TaW$_7$ intermetallic (P4/mmm) | r²SCAN | elongation of the equilibrium morphology 1.01 | particle flatness (Wulff model) 1 | largest {hkl} Wulff area fraction 34 % | ⟨γ⟩_Wulff 3.62 J/m2 | energy of formation of a 5 nm nanocrystal 0.400 eV per atom | sphericity of the equilibrium crystal shape 0.96
KFeAs2O7 (P-1) | r2SCAN+rVV10 | elongation of the equilibrium morphology 1.15 | particle flatness (Wulff model) 1.23 | largest {hkl} Wulff area fraction 30 % | ⟨γ⟩_Wulff 0.53 J/m2 | energy of formation of a 5 nm nanocrystal -1.560 eV per atom | sphericity of the equilibrium crystal shape 0.84
Mn$_2$ScO$_6$ (manganese scandium oxide) (P$\bar{3}$1m) | r²SCAN (remark: with most of the surface rearranged) | elongation of the equilibrium morphology 1
jagüéite (Cu$_2$Pd$_3$Se$_4$) | r2SCAN+rVV10 (remark: with most of the surface rearranged) | elongation of the equilibrium morphology 1.04 | particle flatness (Wulff model) 1.08 | largest {hkl} Wulff area fraction 17 % | ⟨γ⟩_Wulff 0.88 J/m2 | energy of formation of a 5 nm nanocrystal -0.170 eV per atom | sphericity of the equilibrium crystal shape 0.95
Ca$_3$ZnO (calcium zinc oxide) (Pm$\bar{3}$m) | r2SCAN+rVV10 | elongation of the equilibrium morphology 1 | particle flatness (Wulff model) 1 | largest {hkl} Wulff area fraction 47 % | ⟨γ⟩_Wulff 0.80 J/m2 | energy of formation of a 5 nm nanocrystal -1.216 eV per atom | sphericity of the equilibrium crystal shape 0.94
Fe$_8$Co$_2$Si (iron cobalt silicide) (C2/m) | r²SCAN | elongation of the equilibrium morphology 1.014 | particle flatness (Wulff model) 1.05 | ⟨γ⟩_Wulff 2.44 J/m2 | energy of formation of a 5 nm nanocrystal 0.097 eV per atom | sphericity of the equilibrium crystal shape 0.96
Sc$_5$Sb$_2$ (scandium antimonide) (Cmcm) | r2SCAN+rVV10 | elongation of the equilibrium morphology 1.01 | particle flatness (Wulff model) 1.12 | ⟨γ⟩_Wulff 1.18 J/m2 | energy of formation of a 5 nm nanocrystal -0.539 eV per atom | sphericity of the equilibrium crystal shape 0.91
B2 FeCo (Pm-3m) | r²SCAN | elongation of the equilibrium morphology 1 | particle flatness (Wulff model) 1 | ⟨γ⟩_Wulff 2.782 J/m2 | energy of formation of a 5 nm nanocrystal 0.028 eV per atom | sphericity of the equilibrium crystal shape 0.96